1. Cu2 Hf3 Zn9 (space group No. 12), neutral O interstitial, 28-atom cell: BEEF-vdW density of electronic states g(E) within roughly 0.4 eV on either side of the Fermi level 0.392 states/eV per atom
2. chalcopyrite MgGeAs2, Mg-site Ga, 1 in 8: r2SCAN meta-GGA ΔE_sub 1.31 eV
3. Ni2 Ru5 (space group No. 166): DFT (PBEsol) volume 12.7 Å^3/atom
4. Ca1 In6 Y1 (space group No. 123), Y-site Hf, 1 in 4: r2SCAN+SOC (remark: doubtful: it includes the strain energy of another functional's geometry) ΔE_sub 1.61 eV